Calculated properties

[rev-vdW-DF2] SiH₃SiH₂ on the Si-terminated (101̄2) surface of NbSi₂ precovered with 16.9 Nb/nm², 1.53 nm² cell (remark: the surface itself rearranges; the layer rearranges into a lower form than its reference; an adsorbed state may be short-lived; the layer is metastable): shortest Si-Nb distance (adsorbate Si, surface Nb) = 2.58 angstrom, shortest H-Nb distance (adsorbate H, surface Nb) = 2.00 angstrom, length of the longest Si-H bond within the adsorbed species = 1.66 angstrom, Si-Si bond length of the adsorbed species = 2.40 angstrom